{"compound": "baddeleyite (ZrO₂)", "system": "Si–H complex (Si_Zr–Hᵢ), charge 0, spin 1/2, about C1 symmetry, nucleus: Zr with 7 O at 2.04 to 2.27 Å, 3.37 Å from the atom with the most spin", "method": "r2SCAN on HSE06 geometries", "remark": "this charge is never the stable one", "quadrupole coupling eQVzz/h of ⁹¹Zr [MHz]": -15.6, "net spin on the atom (in its Voronoi cell) [electrons]": 0.009}